First-principles data

Nb4AsP3 (space group C2), neutral As vacancy, 32-atom cell / DFT (PBE) / average outward displacement of the defect's nearest neighbors: -0.030 Å / maximum host-atom displacement Δr_max: 0.056 Å
orthorhombic AgCuO (silver copper oxide) (space group Cmme), neutral Ag on the Cu site, cell size N_atoms = 24 / DFT (PBE) / average outward displacement of the defect's nearest neighbors: 0.226 Å / maximum host-atom displacement Δr_max: 0.231 Å